Calculated properties

Mg2NF (001) on top of Li3NbO4 (100)
functional: r2SCAN+rVV10 with HSE06 band edges
band offset VBM(film) − VBM(substrate): 2.06 eV
band offset CBM(film) − CBM(substrate): 0.249 eV

LiCoO2 (10-14) on top of MgBr2 (0001)
functional: r2SCAN+rVV10 with HSE06 band edges
band offset VBM(film) − VBM(substrate): 1.76 eV
band offset CBM(film) − CBM(substrate): 0.550 eV

Ge (110) on top of CuInSe2 (110)
functional: r2SCAN+rVV10 with HSE06 band edges
band offset VBM(film) − VBM(substrate): 0.743 eV
band offset CBM(film) − CBM(substrate): 0.672 eV
experiment: the interface of Ge with CuInSe2: valence band offset = 0.48 eV (Ge's edge is the higher, amorphous Ge on fractured CuInSe2, staggered gaps, photoemission), conduction band offset = 0.25 eV (in size, amorphous Ge on fractured CuInSe2, staggered gaps, photoemission)

AgInSe2 (101) on top of Sb2Te3 (0001)
functional: r2SCAN+rVV10 with HSE06 band edges
band offset VBM(film) − VBM(substrate): -0.775 eV
band offset CBM(film) − CBM(substrate): -0.104 eV

AlInAs2 (112) [zincblende (110)] on top of MnF2 (100)
functional: r2SCAN+rVV10 with HSE06 band edges
band offset VBM(film) − VBM(substrate): 2.12 eV
band offset CBM(film) − CBM(substrate): -1.30 eV

BaHCl (001) on top of ZnTe (110), lattice match 2
functional: r2SCAN+rVV10 with HSE06 band edges
band offset VBM(film) − VBM(substrate): -1.07 eV
band offset CBM(film) − CBM(substrate): 1.33 eV

CdTe (110) on top of ThO2 (110)
functional: r2SCAN+rVV10 with HSE06 band edges
band offset VBM(film) − VBM(substrate): 1.51 eV
band offset CBM(film) − CBM(substrate): -3.23 eV

CoAl2O4 (110) on top of MgAl2O4 (110)
functional: r2SCAN+rVV10 with HSE06 band edges
band offset VBM(film) − VBM(substrate): 1.81 eV
band offset CBM(film) − CBM(substrate): -0.372 eV